formula	system	functional	remark	result
unsupported (010) nanosheet comprising 6 cationic layers of m-ZrO2 (P21/c)	at +1.5% biaxial strain, bare	r²SCAN+rVV10	not checked against measurements	effective coordination number in cation layer 1 (counted from the surface, mean of both faces) 5.2; effective coordination number in cation layer 2 (counted from the surface, mean of both faces) 6.4; effective coordination number in cation layer 3 (counted from the surface, mean of both faces) 6.5
a free-standing (-111) film of 8 cation layers cut from monoclinic (P21/c) HfO2	with 4 H2O taken up on each face per 44 Å² cell	r²SCAN+rVV10	not checked against measurements	effective coordination number in cation layer 1 (counted from the surface, mean of both faces) 6.7; effective coordination number in cation layer 2 (counted from the surface, mean of both faces) 6.8; effective coordination number in cation layer 3 (counted from the surface, mean of both faces) 6.8; effective coordination number in cation layer 4 (counted from the surface, mean of both faces) 6.8
a free-standing (111) film of 5 cation layers cut from monoclinic (P21/c) Hf0.5Zr0.5O2	Hf and Zr in alternate planes, with 1 HCl taken up on each face per 49 Å² cell	r²SCAN+rVV10	not checked against measurements; sensitive to the arrangement of H	effective coordination number in cation layer 1 (counted from the face with the higher vacuum level) 5.9; effective coordination number in cation layer 2 (counted from the face with the higher vacuum level) 6.6; effective coordination number in cation layer 3 (counted from the face with the higher vacuum level) 6.7; effective coordination number in cation layer 4 (counted from the face with the higher vacuum level) 6.6; effective coordination number in cation layer 5 (counted from the face with the higher vacuum level) 5.9